Calculated properties

Crystal, Functional, Remark, Rate per path of hopping along the step's foot (25 °C) [s⁻¹], Rate per path of hopping along the step's foot (100 °C) [s⁻¹], Rate per path of hopping along the step's foot (250 °C) [s⁻¹], Rate per path of hopping along the step's foot (400 °C) [s⁻¹]
single adatom of Pt at a step of type A (square microfacet) on Pd(111), transition-state theory on RPBE with PBEsol's prefactor, "the same calculation in r2SCAN+rVV10 missed its lab check on barriers; the adatom is metastable, as it's lower once it enters or rearranges the surface; the slab's magnetism may be an artefact", 1400, 100000, 1.4e+07, 2.1e+08